DFT results

a collision-limit estimate on CCSD(T)//PBE0-D3(BJ) with Lindemann falloff gives the gas-phase reaction Rh(EtCp)(CO)2 → Rh(CO)2 + EtCp (remark: not checked against measurements) a log10(k_max / s⁻¹) at 300 °C in 100 Pa N2, with k_max an upper bound on the rate constant of -15.2.

ωB97X-D3(BJ) predicts that the gas-phase reaction CH3CH2SH + Si(NH2)4 → NH3 + Si(NH2)3(SCH2CH3) (second reactant: a molecular model of an amino group; surface modeled: silicon nitride) has an activation entropy ΔS‡ at 298 K and 1 bar for the singlet pathway from isolated reactants of -168.4 J/(mol K) and a zero-point energy correction to the activation enthalpy from separated reactants (singlet pathway) of 10.7 kJ mol⁻¹.